* RbPbI2Br (P4/mmm), at 2 GPa: PBE+D3 average electron effective mass 0.11 m_e
* Ba2BiTaO6 (Pmm2, No. 25), lattice fixed to that of Pb2BiTaO6: LAK average electron effective mass 0.93 m_e
* AlB5N3P3 (P-6m2): DFT (LDA) average electron effective mass 0.33 m_e
* W2Mo2S3Se5 (P3m1, No. 156): GFN1-xTB (tight binding) average electron effective mass 0.95 m_e
* W2S3Se (P3m1, No. 156), uniaxially strained by +2% along [11-20]: PBE+D3(BJ) (remark: doubtful) average electron effective mass 0.52 m_e
* α-quartz SiO2 (P3_221, No. 154), (0001) plane strained biaxially by +1%, remaining dimensions unchanged: DFT-PBE average electron effective mass 0.83 m_e; vs measured: SiO2 (amorphous): electron mass 0.5 m_e (film, tunnelling effective mass, thermally grown thin oxide, Fowler-Nordheim tunnelling)
* MgZnSSe (P3m1, No. 156), +1.5% (0001) biaxial strain: TASK average electron effective mass 0.25 m_e
* Ba2ScTaO6 (P4/mmm, No. 123): DFT-PBE (remark: doubtful) average electron effective mass 0.45 m_e
* Al5P3As2 (R3m, No. 160), +1.5% (0001) biaxial strain: DFT-PBEsol average electron effective mass 0.32 m_e
* MgGeN2 (P3m1, No. 156), lattice fixed to that of MgSiN2: DFT-PBE average electron effective mass 0.18 m_e
* CsAlO2 (Fd-3m, No. 227): DFT-PBEsol average electron effective mass 0.34 m_e
* Hf2SnGeO8 (Cmmm, No. 65), +1.5% (010) biaxial strain: rev-vdW-DF2 average electron effective mass 0.32 m_e
* SrPbZr2O6 (Pmm2, No. 25), lattice fixed to that of CaPbZr2O6: DFT-PBE (remark: doubtful) average electron effective mass 0.98 m_e
* Cd2ZnSeTe2 (P3m1, No. 156): revPBE+D3(BJ) average electron effective mass 0.08 m_e
* W2SSe3 (Pmn2_1, No. 31), (001) plane strained biaxially by -2.25%, remaining dimensions unchanged: PBE+D3(BJ) (remark: doubtful) average electron effective mass 0.39 m_e
* InGaAlP3 (P3m1, No. 156), shear strain of +3.6% between the [1-100] and [0001] directions: DFT (LDA) average electron effective mass 0.11 m_e